1. clean Rh(111), Cl atom (in ClSi; bonded to Si) of reacted SiH3Cl (split into ClSi (on Rh) and 3 × H (on Rh)), adsorption density 1.01 nm⁻²: RPBE ΔSCF on r2SCAN+rVV10 geometries (remark: its lab check passed, but had no case like this; other products may be lower) chlorine 2p3/2 electron binding energy below the Fermi level after calibration against a single experimental peak 199.17 eV
2. clean W(110), pyrrole adsorbed, cell footprint 1.13 nm², gas pressure set to 10 Pa: transition-state theory on r2SCAN+rVV10 log₁₀ of the equilibrium fractional surface coverage of the undissociated molecule at 250 °C, reactions excluded 0.0
3. Sn(SH) → Sn + SH (gas phase): PBE0-D3(BJ)//ωB97X-D3(BJ) (remark: not checked against measurements; an atom's spin-orbit lowering may be too small) ΔE_diss(0 K) 3.02 eV
4. HfO2 (polar orthorhombic Pca2₁) doped with Al on 6.25% of the cation sublattice and charge-balanced by vacancies on 1.56% of O sites, on a (001) polar-phase template at 0% epitaxial strain, in its own energetically favored orientation, one Hf30Al2O63 quasirandom configuration: r²SCAN (remark: not checked against measurements) shortest lattice parameter of the pseudocubic cell 5.010 angstrom, median of the three pseudocubic lattice parameters 5.047 angstrom, length of the longest pseudocubic cell edge 5.244 angstrom
5. SiMe4 adsorbed on bare AlN(10-10), molecular adsorption, coverage 1.08 nm⁻²: r2SCAN+rVV10 (remark: not checked against measurements; at best metastable, as a reacted form is lower in r2SCAN+rVV10) electronic adsorption energy ΔE_ads, exothermic negative -0.98 eV
6. AsGa, substitutional H impurity at the As site (H_As), q = -2, H relaxed into a vacancy–H_i-like complex, phonon–electron scattering omitted, n_def = 1 × 10^20 cm^-3: PBEsol (partly with r2SCAN force constants) + T-matrix and Boltzmann transport (remark: the same calculation in r2SCAN missed its lab check on dopants that give free carriers; the defect's scattering is probably a little low; may not be converged in the phonon mesh; from a small supercell, whose images affect the defect strongly; rough, as an atom is too loosely held to be harmonic; rough, as it relaxed to another structure than r2SCAN's; that move may be an artifact of one k-point; rough, as its distortion may be an artifact of one k-point) 300 K lattice thermal conductivity with phonon MFPs boundary-limited to 20 nm 3.81 W/mK, 300 K lattice thermal conductivity with phonon MFPs boundary-limited to 100 nm 5.81 W/mK, 300 K lattice thermal conductivity with phonon MFPs boundary-limited to 1000 nm 7.33 W/mK
7. bond scission in SiBrCH3* giving CH3* and SiBr* on C49-TiSi2(021) terminated by Si atoms (lattice constants a < c < b): optB88-vdW//rev-vdW-DF2 (remark: not checked against measurements) energy of reaction with all species adsorbed separately -0.34 eV
8. gas-phase reaction SrCl2 → SrCl + Cl: PBE0-D3(BJ) (remark: not checked against measurements) BDE at 298 K 466.3 kJ/mol, reaction entropy at 298 K and 1 bar 111 J/(mol K)
9. OZn, O vacancy adjacent to a substitutional Na impurity at the Zn site (V_O–Na_Zn), charge +1, atom: Na with 3 O at 2.15 to 2.18 Å, part of the defect: r²SCAN Na Bader charge q (ground state) 0.85 e
10. IrO2 in P42/mnm, interstitial F, most stable site, F next to 2 Ir and 6 O: r²SCAN F LVM energy (lowest of 3 modes, fixed host) 38 meV, F LVM energy (middle of 3 modes, fixed host) 52 meV, highest vibrational mode energy ħω of F (host atoms fixed) 71 meV
11. alpha-Al2O3 in R-3c, Cl on O's site next to interstitial H, charge +1, spin 1/2, about C1 symmetry, nucleus: H with 2 Al at 1.83 to 1.93 Å and 6 O at 2.00 to 2.09 Å, part of the defect and with the most spin: HSE (remark: this charge is never the stable one) weakest principal component of the ¹H hyperfine interaction 1385 MHz, ¹H hyperfine parameter A2 (principal values ordered by magnitude) 1385 MHz, ¹H A-tensor principal component of greatest magnitude 1414 MHz
12. I_Se point defect in suspended monolayer InSe: rev-vdW-DF2 (remark: depends on the cell's size; its spin or shape changed in this method; a lower bound, as the guest's own compounds aren't counted; not checked against measurements) formation enthalpy of the neutral defect in the In-rich limit, with the I chemical potential set by solid I 0.17 eV, formation enthalpy of the neutral defect in the Se-rich limit, with the I chemical potential set by solid I 1.06 eV
13. Ge-O bond rupture in the SiGe-oxide model cluster GeF3-OSiH3 by the F⁻ anion in aqueous media, microsolvated by 3 extra waters, 1 mol/L etchant, associative route: PBE0-D3(BJ)/SMD//B3LYP-D4 (remark: this method missed its lab check) reactant-complex free energy at 25 °C, referenced to the free reactants 41.0 kJ/mol, free energy of intermediate 1 (adduct) at 25 °C with respect to the separated reactants -50.5 kJ/mol, Gibbs free energy of TS2 (Ge–F bond formation and 3 H transfers) relative to the separated reactants at 25 °C -29.2 kJ/mol, ΔG(separated reactants → adduct Int2) at 25 °C -73.3 kJ/mol, Gibbs energy ΔG of transition state 3 (involving 2 hydrogen transfers) at 25 °C referenced to the reactants at infinite separation -50.4 kJ/mol, G_rel of the 3rd intermediate (adduct, T = 25 °C, zero at isolated reactants) -57.3 kJ/mol
14. amorphous In-Ga-Zn oxide (In:Ga:Zn = 10:1:1), metal atom (of those within 4 Å) whose 1s level changes most at an O vacancy (charge +2): r2SCAN ΔSCF (remark: not checked against measurements; a learned potential made the glass; without the cell's charged background, about 0.2 eV higher per unit of positive charge; some sites aren't minima in HSE06; some sites include a lasting rearrangement of the glass) In 3d ⟨ΔEb⟩ over 16 In sites (zero at the mean In binding energy of the film without defects) 0.40 eV, minimum In 3d core-level binding-energy shift over 16 In sites (relative to the In mean in the defect-free film) -0.07 eV, In 3d core-level binding energy shift relative to the In average in the defect-free film (maximum over 16 sites where the atom is In) 0.96 eV
15. H-terminated Si(100)-(2×1), one H per surface dimer atom, reaction Si-H* + PH2(tBu) → Si-PH(tBu)* + H2 (PH2(tBu) = (tert-butyl)phosphine), cell footprint 1.18 nm²: rev-vdW-DF2//r2SCAN+rVV10 (remark: not checked against measurements) reaction energy between isolated reactants and isolated products -0.40 eV
16. isolated Sc atom on unsupported graphene with a divacancy whose rim has 4 C sites occupied by N, at its adsorption site: r2SCAN+rVV10 QTAIM charge of Sc 1.92 e, m_Hirshfeld(Sc) 0.00 μB, total magnetic moment 0 μB, shortest Sc–N interatomic distance 2.07 angstrom